Simulation summary

Within DFT (PBEsol), MgNiSi2 (Cmcm) is found to have a theoretical E_g of 0.00 eV.
lithium hexafluorotantalate (R-3, rhombohedral) was studied in r²SCAN+rVV10, where its net magnetization equals 0.00 μB per atom.
Within r²SCAN+rVV10, WMoCl4F2 (Cm) is found to have a crystal density of 4.74 g/cc, a formation energy ΔE_cp relative to the most competing phases of 56 meV per atom and an E_coh of 4.28 eV/atom.
Within r2SCAN meta-GGA, SrRh2Ge2 (I4/mmm, tetragonal) is found to have a net magnetization of 0.00 μB per atom.
gallium niobate (Pnc2, orthorhombic) was studied in HSE06 hybrid DFT, where its theoretical E_g equals 4.71 eV.
Within r2SCAN meta-GGA, HfTa2W2C5 (P3m1, trigonal) is found to have a crystal density of 14.60 g/cc, a formation energy ΔE_cp relative to the most competing phases of 73 meV per atom, an E_coh of 8.14 eV/atom and a total DOS at the Fermi energy of 0.14 per eV per atom.
Within r2SCAN meta-GGA, Cs2Te (Pbcm) is found to have a theoretical E_g of 2.11 eV. In the lab, Cs2Te (Pnma) shows a band gap of 3.2 eV (p-type).
Within r²SCAN+rVV10, Tl2HgTe2 (P21/c) is found to have a volume per atom of 35.4 Å^3/atom.
MgFe2F7 (P1, triclinic) was studied in r²SCAN+U, where its crystal density equals 3.82 g/cc and its formation energy ΔE_cp relative to the most competing phases equals 27 meV per atom.
Mg2MnH7 (Cmme, orthorhombic) was studied in HSE06 hybrid DFT, where its theoretical E_g equals 3.83 eV.
sodium hydroxide (C2/c, monoclinic) was studied in DFT (PBE), where its heat of formation equals -1.30 eV/atom. Experimentally, NaOH (α, Cmcm) has a formation enthalpy of -426.6 kJ/mol (298 K).
TiBeGe (Pnma, orthorhombic) was studied in r2SCAN meta-GGA, where its crystal density equals 5.51 g/cc, its formation energy ΔE_cp relative to the most competing phases equals -16 meV per atom, its E_coh equals 4.61 eV/atom and its total DOS at the Fermi energy equals 0.18 per eV per atom.
Within DFT-LDA, Ir3Pt2B3 (R3m) is found to have a net magnetization of 0.00 μB per atom.
NaMn3O4 (I-4, tetragonal) was studied in r²SCAN+U, where its volume per atom equals 12.5 Å^3/atom.
La2RuSn2 (C2/m, monoclinic) was studied in r2SCAN meta-GGA, where its theoretical E_g equals 0.00 eV.
CsV2S2F (P4/mmm) was studied in r2SCAN meta-GGA, where its crystal density equals 4.15 g/cc, its formation energy ΔE_cp relative to the most competing phases equals 111 meV per atom and its E_coh equals 4.52 eV/atom.
Mg3VO4 (Cmmm) was studied in HSE06 hybrid DFT, where its volume per atom equals 9.4 Å^3/atom.
Ni4MnO8 (C2/m, monoclinic) was studied in r2SCAN meta-GGA, where its maximum local magnetic moment equals 2.69 μB, its net magnetization equals 0.63 T and its absolute spin polarisation at the Fermi level equals 94 %.
Na3GdI6 (C2) was studied in r²SCAN+rVV10 (remark: the magnetic order is undecided), where its net magnetization equals 0.70 μB per atom.
Co2TaWO8 (P2, monoclinic) was studied in r²SCAN+U, where its net magnetization equals 0.00 μB per atom.
KMnBr4 (P-1, triclinic) was studied in r2SCAN meta-GGA, where its maximum local magnetic moment equals 3.82 μB, its net magnetization equals 0.25 T and its E(lowest non-FM order) − E(FM) equals 46 meV per magnetic atom.
Mn2SeS (Pmmn) was studied in a study of an altermagnet's splitting in HSE06 (with r²SCAN+rVV10's k-mesh correction), where its HSE06 mean altermagnetic band splitting equals 0.215 eV.
VWC2 (P6_3/mmc, hexagonal) (compare: mixture) was studied in DFT-LDA, where its LDA equilibrium volume equals 9.43 Å^3/atom and its LDA formation energy equals -0.400 eV/atom.
Zr4Ni4Si7 (I4/mmm, tetragonal) was studied in r2SCAN meta-GGA, where its theoretical E_g equals 0.00 eV.